Simulation summary

HfO2/SiO2/Si0.75Ge0.25(001) (channel strained to Si), Si atom (bonded to 1 O at 1.64 Å and 3 Si at 2.32 to 2.40 Å; 0.6 Å into the Si0.75Ge0.25 from the Si0.75Ge0.25/SiO2 interface at the channel's lower face) in a stack by HSE06 hybrid DFT (remark: one small model of the interface; the alloy is an ordered stand-in) => q_Si (IAO, ground state) 0.58 e
SiO2/Si0.75Ge0.25(110) system with the in-plane lattice parameter fixed to that of Si, Si atom (bonded to 4 Si at 2.35 Å; 8.5 Å into the Si0.75Ge0.25 from the interface) in a stack by HSE06 hybrid DFT (remark: one small model of the interface) => q_Si (IAO, ground state) 0.00 e
Si(001) with an overlayer of SiO2 (model 4), Si atom (bonded to 4 O at 1.61 to 1.63 Å; 1.9 Å into the amorphous SiO2 from the interface) in a stack by HSE06 hybrid DFT (remark: one small model of the interface) => q_Si (IAO, ground state) 1.83 e
SiO2/Si3N4 interface, Si atom (bonded to 4 N at 1.68 to 1.82 Å; 3.1 Å from the defect's centre; 6.9 Å into the amorphous Si3N4 from the interface) at an N vacancy (charge -1; 4.6 Å into the amorphous Si3N4 from the interface) in a stack by HSE06 hybrid DFT (remark: one small model of the interface) => q_Si (IAO, ground state) 1.50 e